Compound, Space group, Method, Mean Bader charge (Sr) [e], Mean Bader charge (Au) [e], Mean Bader charge (Ge) [e]
Sr2Au2Ge3, Cmcm, r2SCAN, 1.40, -0.71, -0.46